Simulation summary

Compound & System & Method & Substitution energy [eV] \\
\hline
C15 Ir2Sc & niobium dopant on a scandium site, 1-in-8 replacement & PET-MAD-S 1.6 (machine-learned potential) & 1.60 \\